First-principles data

When a vacant N site near the interface of SiO2 on Si3N4 (3.1 Å into the amorphous Si3N4 from interface 1, at a site bonded to 3 Si) is calculated with r2SCAN (remark: one site in one model; shallow levels aren't counted), the stable charge state at the VBM of amorphous Si3N4 is 1 e and the stable charge state at the CBM of amorphous Si3N4 is -4 e.

We ran r2SCAN on an O atom (bonded to 1 In and 3 Zn; 3.44 Å from the defect) at an O vacancy (charge +2; the missing O was bonded to 4 In; nearest metals In at 2.1 Å, In at 2.2 Å, In at 2.4 Å, In at 2.8 Å and Zn at 3.0 Å) in non-crystalline In-Zn oxide of metal composition In:Zn = 1:2 (remark: such values missed their lab check; a learned potential made the glass; includes a lasting rearrangement of the glass) and found that its ¹⁷O C_Q is 3.38 MHz and its EFG tensor asymmetry is 0.42.

When a Si dopant on a Zr site in ordered Hf0.5Zr0.5O2 (P21, No. 4) (an ordered alloy) is calculated with r²SCAN with HSE06 band edges (remark: a charge may not be stable; the host's gap may be too narrow), the trap level Et − Ev (−/2−) is 4.96 eV and the trap depth Ec − Et (−/2−) is 0.75 eV.

We ran harmonic transition-state theory on r²SCAN+rVV10//rev-vdW-DF2 on the reaction RuCl4* + H* → RuCl3* + HCl* on Al-terminated RuAl(100) (remark: the same calculation in rev-vdW-DF2 missed its lab check on barriers; a bond is so stretched that an adsorbate may be little more than its pieces; only an estimate, as no saddle converged) and found that its lg(k_rev/s⁻¹) at 300 °C, site-normalised, unit coverages is 3.6.

When SrIn3 (P63/mmc, No. 194) (r2SCAN structure) is calculated with HSE06, the product of bulk resistivity and electron mean free path for current along a, with constant mean free path is 16.8 ×10⁻¹⁶ Ω m², the ρ₀λ product along c (constant mean free path approximation) is 9.95 ×10⁻¹⁶ Ω m² and the ρλ product (constant mean free path, from the direction-averaged conductivity) is 13.7 ×10⁻¹⁶ Ω m².

We ran rev-vdW-DF2 on the reaction CHNH* → CNH* + H* on Mo/Si-terminated tetragonal MoSi2(110) (remark: a much lower path may exist) and found that its breaking C-H bond distance at the TS is 1.53 angstrom, its transition-state imaginary-mode wavenumber with immobile slab atoms, sign dropped is 550 cm⁻¹, its Q_ads^TS (Bader, net) is -0.43 e and its zero-point vibrational energy correction to the forward reaction barrier is -0.22 eV.

We ran transition-state theory on rev-vdW-DF2//r²SCAN+rVV10 on the reaction O-H* + Hf(NMe2)4 → O-Hf(NMe2)3* + HNMe2 (Hf(NMe2)4 = tetrakis(dimethylamido)hafnium) at a full inhibitor layer of trimethoxy(phenyl)silane (bound by SiPh(OMe)3 + H* → SiC8H11O2* + CH4O; 2.5 per nm²) on amorphous HfO2 with 6.7 OH/nm² (1.19 nm² cell, gas at 10 Pa) (remark: not checked against measurements; from a constrained structure, not a true saddle; one patch of a glass that a learned potential made; with estimated vibrations) and found that its decadic logarithm of the rate coefficient in s⁻¹ for reaction out of the adsorbed state at 250 °C is -34.4.

We ran r²SCAN+rVV10 on the band of the wag of CH2 bonded to C and S (mixed with the rock of CH3 bonded to C; one mode per cell) at the reacting site after the step EtSH → SEt* + H* (EtSH dissociates at a bond to H) on bare Mo(110) (1.1 nm² cell) (remark: not checked against measurements; the product may have lower forms) and found that its IR intensity per cell from the dynamic dipole normal to the surface is 7.5 km/mol.

When a Ba dopant on a Ga site in ZB GaAs is calculated with r2SCAN, the Ba–As nearest-neighbour bond length for charge +1 is 2.95 angstrom, the off-center distance of the Ba dopant, charge state +1 is 1.21 angstrom, the Ba–As nearest-neighbour bond length for charge 0 is 2.93 angstrom, the off-center distance of the Ba dopant, charge state 0 is 1.11 angstrom, the Ba–As nearest-neighbour bond length for charge -1 is 2.89 angstrom and the off-center distance of the Ba dopant, charge state -1 is 1.03 angstrom.

We ran detailed balance with unit sticking on RPBE//rev-vdW-DF2 on TaCl4 adsorbed on the Al-terminated Al3Ta(110) surface (remark: the same calculation in rev-vdW-DF2 missed its lab check on binding energies; the program warned about an electronic state) and found that its log10 k_des(200 °C) in s⁻¹ is -1.2, its log10 k_des(300 °C) in s⁻¹ is 2.1 and its log10 k_des(400 °C) in s⁻¹ is 4.4.

We ran PBEsol ΔSCF on r²SCAN+rVV10 geometries on an N atom (in H6NSi2; bonded to 2 Si, and to Zr of the surface) of reacted trisilylamine (split into SiH3 (on O) and H6NSi2 (on Zr)) on bare, unpassivated (-111) surface of the monoclinic polymorph of ZrO2 (coverage 0.75 per nm²) (remark: not checked against measurements; other products may be lower) and found that its ΔEB(N 1s) relative to N bound to 3 Si in SiH3(NSi2H6)(g) is -2.14 eV.

When gaseous Si(NMe2)3(OEt)⁺ (doublet, cation of: tris(dimethylamino)(ethoxy)silane) is calculated with ωB97X-D3(BJ), the highest dimethylamido-group spin population (Hirshfeld) is 0.61 and the Hirshfeld ρ_spin(OEt) is 0.00.

We ran harmonic transition-state theory on optB88-vdW//rev-vdW-DF2 on Hf(NH3)(ads) → Hf(ads) + NH3(ads) on HfN(100) with mixed Hf/N termination (remark: the same calculation in rev-vdW-DF2 missed its lab check on barriers; the program warned about an electronic state) and found that its log10 of the rate constant of the forward reaction in s⁻¹ at 200 °C is 6.3, its log10 of the rate constant of the forward reaction in s⁻¹ at 300 °C is 7.2, its log10 of the rate constant of the forward reaction in s⁻¹ at 400 °C is 7.9 and its lg(k_rev/s⁻¹) at 300 °C, site-normalised, unit coverages is 7.7.

When the transfer of SiI from adsorbed cyclo[C(CH2CH3)(SiI)CHCHCHCH] to the Si-terminated (111) face of NiSi2 to leave an adsorbed EtCp ligand is calculated with rev-vdW-DF2, the breaking C-Si bond distance at the TS is 2.59 angstrom, the transition-state imaginary-mode wavenumber with immobile slab atoms, sign dropped is 51 cm⁻¹, the Q_ads^TS (Bader, net) is -0.45 e and the zero-point vibrational energy correction to the forward reaction barrier is -0.03 eV.

We ran r2SCAN on an O vacancy in amorphous In-Ga oxide (In:Ga = 1:2) (180-atom sample no. 1, Fermi level at the conduction band minimum, against ½O2) (remark: a learned potential made the glass; not checked against measurements; a lower path may be missing) and found that its E_f + Em (lowest formation energy, long-range migration barrier), q = +2 is 3.37 eV.

We ran ωB97M-V/SMD//B3LYP-D4 on IM2 (aqueous Si–Ge cleavage by HF2⁻, Si(GeH3)F2-GeH3 cluster model of SiGe) (3 further explicit waters, etchant at 1 mol/L, associative path; at this point: adduct) and found that its Si-Ge Wiberg bond order (bond to the leaving group) is 0.76, its IAO partial charge of the central Si is 1.46 e and its IAO charge on the leaving Ge is 0.01 e.

When a Br atom (bonded to 3 F, and to O of the surface) of intact adsorbed BrF3 on hydroxylated α-Al2O3(0001) surface with 15.3 bridging OH groups per nm² (coverage 0.73 per nm²) is calculated with HSE06 ΔSCF on r²SCAN+rVV10 geometries (remark: its lab check passed, but had no case like this; less sure, as electrons probably drifted into a level that the hole pulls down), the Br 3d5/2 BE (vs. E_vac of the adsorbate-free surface, one-point calibration to experiment) is 78.62 eV.

When β-W-type Nb3In (r2SCAN structure) is calculated with r2SCAN (remark: the lattice has imaginary phonons at 295 K in one or more functionals), the average carrier speed at the Fermi level is 2.95 ×10⁵ m/s.

We ran HSE06 on Sb on Ge's site next to a vacancy of Ge in diamond-cubic Ge (Fd-3m) (net spin 1 μB at charge -2 and 0 μB at charge -3) (remark: less sure for a partly filled level; depends on the cell's size; such energies were too low in their lab check) and found that its Eem for electron capture at q = -2 (vertical, if radiative) is 0.19 eV, its optical ionization energy (vertical) for electron detrapping from charge -3 is 0.28 eV, its vertical emission energy for radiative hole capture at charge state -3 is 0.51 eV and its vertical photoionization energy for hole emission from charge state -2 is 0.60 eV.

We ran HSE06 on r²SCAN geometries on an H atom (of a hydroxyl; nearest O at 0.966 and 2.76 Å; its O has Ga at 1.89 Å (which has 4 O), Zn at 2.16 Å (3 O), In at 2.50 Å (6 O)) at interstitial H (charge -1; as a hydroxyl; nearest metals Ga at 2.5 Å, Zn at 2.8 Å, In at 2.9 Å, Ga at 3.0 Å and Zn at 3.3 Å) in In-Ga-Zn oxide (amorphous, 1:1:2 metal atomic ratio) (remark: such values missed their lab check, which had only other elements; a learned potential made the glass; metals trap two of the electrons, and in HSE06 such forms are almost never as stable as charge +1; includes a lasting rearrangement of the glass) and found that its ²H quadrupole coupling constant C_Q is 0.301 MHz and its EFG tensor asymmetry is 0.05.

When CHCHC(CHC)CHCH adsorbed on Co(0001) is calculated with RPBE//rev-vdW-DF2 (remark: the same calculation in rev-vdW-DF2 missed its lab check), the E_form using CH4 gas and H2 gas as references is 10.22 eV.

When the reaction Mo((CH3)3CN)2(N(CH3)2)(NH2)* → Mo((CH3)3CN)2(N(CH3)2)(NH)* + H* on Mo/N-terminated β-Mo2N(001) is calculated with harmonic transition-state theory on RPBE//rev-vdW-DF2 (remark: the program warned about an electronic state), the log10 of the rate constant of the forward reaction in s⁻¹ at 200 °C is -0.9, the log10 of the rate constant of the forward reaction in s⁻¹ at 300 °C is 1.6, the log10 of the rate constant of the forward reaction in s⁻¹ at 400 °C is 3.3 and the lg(k_rev/s⁻¹) at 300 °C, site-normalised, unit coverages is 2.6.

When interstitial F (F(i)) diffusion in NiSi (Pnma, No. 62) (on the way F takes a site of Si and pushes that atom out) is calculated with r²SCAN+rVV10 on rescaled r²SCAN geometries (remark: not checked against measurements), the classical migration barrier in the [010] direction (no zero-point correction) is 0.66 eV and the energy barrier for [010] diffusion with zero-point vibrational energy from r2SCAN is 0.63 eV.

We ran ωB97M-V/SMD//B3LYP-D4 on the reaction of HF(aq) with the low-k SiOCH model cluster Si(CH3)(OH)2-OSiH3 that cleaves the Si–O bond (3 further explicit waters, etchant at 1 mol/L, associative path) (remark: this method missed its lab check) and found that its reactant complex (RC) electronic energy relative to infinitely separated reactants is -37.2 kJ mol⁻¹, its ΔEel(separated reactants → TS1, Si–F formation + H transfer) is 6.4 kJ mol⁻¹, its electronic energy of INT1 (adduct) relative to the isolated reactants is -7.4 kJ mol⁻¹, its TS2 electronic energy (H transfer, vs. free reactants) is -4.5 kJ mol⁻¹, its electronic energy of the second intermediate (adduct) relative to the isolated reactants is -18.2 kJ mol⁻¹ and its electronic energy of the silicon–oxygen bond cleavage transition state (TS3) referenced to the infinitely separated reactants is -15.7 kJ mol⁻¹.

When the reaction Rh(acac)(cod)(g) + 11 O2(g) → Rh(s) + 11 CO2(g) + 2 CO(g) + 19/2 H2(g) (acac: acetylacetonate, cod: 1,5-cyclooctadiene) is calculated with ωB97M-V with measured sublimation enthalpies (remark: this method missed its lab check), the reaction enthalpy ΔH at T = 298 K is -43.23 eV.

We ran transition-state theory on ωB97M-V//r²SCAN+rVV10 on the reaction Mo(CO)6 → MoC6O6(NH2)* (in which the surface's Si-N bond parts, with what it took from the surface in brackets) at a full inhibitor layer of methanesulfonic acid (bound by MeSO3H + NH2* → CH3SO3* + NH3; 3.4 per nm²), less one molecule per cell, on amorphous Si3N4 film surface with NH2 and NH site densities of 4.3 and 4.3 nm⁻², respectively (1.16 nm² cell, gas at 10 Pa) (remark: not checked against measurements; its edge-sharing tetrahedra may be unusually reactive; one patch of a glass that a learned potential made; the product can fall back, so it assumes a further step that takes 1 s; the slab has a lower form; with estimated vibrations) and found that its log10 of the net turnover frequency in s⁻¹ at 150 °C, neglecting competing reactions is -18.8, its log10 of the net turnover frequency in s⁻¹ at 250 °C, neglecting competing reactions is -17.3 and its log10 of the net turnover frequency in s⁻¹ at 350 °C, neglecting competing reactions is -16.6.

When the aqueous cleavage of the Si-H bond of Si(OSiH3)(SiH3)(OH)-H (a cluster model of silicon with oxygen) by water (3 further explicit waters, in pure water, an alternative to the lowest path found, associative path) is calculated with r²SCAN-D4/SMD//B3LYP-D4 (remark: this method missed its lab check), the Gibbs free energy barrier at 25 °C (largest rise from the reactants or any preceding minimum) is 76.6 kJ mol⁻¹.

When the gas-phase reaction SiCl3(CH2CH2CH3) + cyclo[OSiH2OSiH2OSiH2] → SiCl2(CH2CH2CH3)(OSiH2OSiH2OSiH2Cl) (second reactant: a molecular model of a siloxane ring of three Si; surface modeled: silica) is calculated with ωB97M-V//ωB97X-D3(BJ) (remark: not checked against measurements; part of the path wasn't followed, so the barrier may be higher), the enthalpy of the singlet transition state relative to the separated reactants at 298 K is 109.1 kJ mol⁻¹.

When the gas-phase reaction Ru(PhEt)(chd) → Ru(PhEt) + chd (PhEt: ethylbenzene, chd: 1,3-cyclohexadiene) is calculated with a collision-limit estimate on ωB97M(2)//PBE0-D3(BJ) (remark: not checked against measurements; far from the other functionals), the log10 k∞ (s⁻¹), upper bound, 200 °C is -23.7, the log10 k∞ (s⁻¹), upper bound, 300 °C is -15.9 and the log10 k∞ (s⁻¹), upper bound, 400 °C is -10.5.

When an In atom (bonded to 5 O at 2.10 to 2.23 Å) in In-Ga-Zn oxide (amorphous, 2:2:1 metal atomic ratio) (defect-free, quenched sample 5) is calculated with LAK on r²SCAN geometries (remark: such values missed their lab check, which had only other elements; a learned potential made the glass; the sign means little, as η is near 1), the nuclear quadrupole interaction constant C_Q(¹¹⁵In) is -186 MHz.

We ran r²SCAN+rVV10//rev-vdW-DF2 on the reaction Al(dmap)(CH3)* → Al(dmap)* + CH3* on Al/Ni-terminated NiAl(110) (dmap: 1-dimethylamino-2-propoxide) (remark: the same calculation in rev-vdW-DF2 missed its lab check) and found that its reaction barrier measured from the adsorbed reactant is 1.21 eV.

We ran LAK on r²SCAN geometries on an O atom (bonded to 1 In and 2 Ga; 3.25 Å from the defect) at an O vacancy holding one H (charge -1; as H on metal; the missing O was bonded to 2 In and 1 Ga; nearest metals In at 1.6 Å, In at 2.0 Å, In at 2.9 Å, In at 3.5 Å and Ga at 3.5 Å) in a-InGaZnO4 (low density, 5.24 g/cc) (remark: such values missed their lab check; a learned potential made the glass; metals trap two of the electrons, and in HSE06 such forms are almost never as stable as charge +1) and found that its ¹⁷O C_Q is 4.94 MHz.